At the optB88-vdW level, HgSb2 (space group P-3m1) shows a DOS within ~0.4 eV of E_F of 0.346 states/eV per atom. According to PET-OMAD-S (machine-learned potential), a neutral Ti vacancy (site 1 of 3) in Hf2Ti3Nb3C4 (space group P3m1) (48-atom cell, from the pure elements) has an E_form of 4.76 eV. According to HSE06, the (100) surface plane of tantalum vanadium silicide TaVSi (space group P4/nmm) (film thickness 15.8 Å) has a computed band gap of 0.00 eV. According to r2SCAN, I_S in vanadium sulfide V5S4 (space group I4/m) (1 in every 12 substituted) has a substitution energy of 3.38 eV. At the r2SCAN level, N_O in inverse perovskite Ba3OSi (1 in every 8 substituted) shows a substitution energy of 4.37 eV. At the PBEsol level, Vac_F (q = 0) in lithium ruthenium fluoride LiRuF6 (space group P312) (calculated in a cell of 24 atoms) shows a total magnetization of the cell of 8 Bohr magnetons and a largest atomic spin magnetic moment of 1.999 Bohr magnetons. At the vdW-DF-C09 level, the (100) surface plane of Ba-Mg-Au-Ga compound BaMgAu2Ga (space group I-4m2) (film thickness 8.9 Å) (remark: doubtful) shows a DOS within ~0.2 eV of E_F of 0.460 states/eV per atom. At the PBEsol level, Al_Cd (site 1 of 5) in Cd5HgS3Se3 (space group P3m1) (1 in every 15 substituted) (remark: doubtful) shows a substitution energy of -0.14 eV. According to HISS, the (100) surface plane of magnesium mercury zinc telluride MgHg2Zn2Te5 (space group Imm2) (film thickness 8.9 Å) has a computed minimum vertical band gap of 1.975 eV. According to LDA, a neutral Mg vacancy (site 2 of 2) in Mg2Hg5Te7 (space group Cm) (42-atom cell) has a computed ε(lowest unoccupied) − ε(highest occupied) of 0.000 eV. At the rMS-RPBEl level, As3Ba4In4P (space group Pm) (remark: doubtful: it includes the strain energy of another functional's geometry) shows a formation enthalpy of -0.84 eV atom⁻¹. At the r2SCAN level, Na_Mg in wurtzite magnesium telluride (1 in every 18 substituted) shows a unit cell dimension a of 4.577 Å, a lattice parameter c of 7.525 Å, a mean dopant-site bond length (CN = 4) of 3.014 Å and a volume change per atom of 1.225 %. According to HSE06, C_N (site 8 of 8) in tungsten molybdenum chromium nitride W3Mo3Cr2N8 (space group P3m1) (12.5% C substitution) has a DOS within ~0.4 eV of E_F of 0.328 states/eV per atom. At the PET-MAD-S 1.6 (machine-learned potential) level, Ru substituting for W in delta-WN (space group P-6m2) (1 in 18) shows a substitution energy of 0.64 eV. At the HSE06 level, the (110) surface plane of Ti-Rh-Pt compound Ti5Rh4Pt (space group P4/mmm) (film thickness 4.1 Å) (remark: doubtful: it includes the strain energy of another functional's geometry) shows a surface energy σ of 2.03 J m⁻². At the PET-OMat-S (machine-learned potential) level, Vac_Zn (q = 0) (4-fold site) in Sr-Zn-In-Al compound Sr2Zn3InAl4 (space group P-4m2) (30-site supercell, all Δμ = 0 relative to the elemental phases) shows an E_form of 1.05 eV.